Within rVV10, triclinic C4Br4S3 (P-1, no. 2) (-1.5% biaxial strain in the (010) plane) is found to have a volume of 22 A^3/atom.
Within GGA-PBEsol, tetragonal Ni7Fe2Mn5 (P4/mmm, no. 123) (+3.6% biaxial strain in the (001) plane, other dimensions held) is found to have an avg. NN distance rNN of 2.525 Å, a distance from iron to the closest atom in its first coordination shell of 2.442 Å and a longest Fe–neighbour distance in the first coordination sphere of 3.029 Å.
Within SevenNet-l3i5 (machine-learned potential), B2 PdMn (Pm-3m, no. 221) (-3% biaxial strain in the (111) plane) (remark: not the ground state) is found to have an E_strained − E_unstrained of 20.29 meV atom⁻¹ and an average in-plane stress (tensile positive) of -7.146 GPa.
trigonal ZnPb5STe5 (P3m1, no. 156) was studied in HSE, where its me* equals 0.44 m₀.